Computed values

## SrBi2O6 (space group P-31m), +4.5% biaxial strain in the (10-10) plane, other dimensions held
GGA-PBEsol results
calculated band gap: 1.00 eV
observed: unstrained SrBi2O6 (PbSb2O6 type, P-31m): band gap 1.93 eV

## Al6PAs4Sb (space group P3m1), on the lattice of Ga6PAs4Sb
HSE results
calculated band gap: 1.22 eV

## BaNi3Li2 (space group P6/mmm)
HSE results
calculated band gap: 0.00 eV

## Al2NP (space group R3m), at 10 GPa
HSE results
calculated band gap: 0.31 eV

## ordered Mg0.5Zn0.5O (space group P4/mmm), at 10 GPa
HSE results
calculated band gap: 3.66 eV
observed: Mg0.5Zn0.5O (alloy): band gap 4.5 eV (film)

## ScPOTeSe2 (space group P1), on the lattice of AlPOTeSe2
HSE results
calculated band gap: 1.65 eV

## Ga4GeSb2Te (space group I-42m)
GGA-PBEsol results
remark: doubtful: the gap is so narrow that the bands may be crossed or inverted
calculated band gap: 0.06 eV

## CdZn2SSe2 (space group Cm), +3% uniaxial strain along [100]
GGA-PBEsol results
calculated band gap: 0.88 eV

## VMoN (space group P4/nmm)
GGA-PBEsol results
calculated band gap: 0.00 eV

## WCu (space group P63/mmc)
r²SCAN results
calculated band gap: 0.00 eV

## CsRbNaAlH6 (space group F-43m), +1% biaxial strain in the (001) plane, other dimensions held
HSE results
calculated band gap: 3.13 eV

## K2MgZn2Se4 (space group C2/m)
HSE results
calculated band gap: 2.90 eV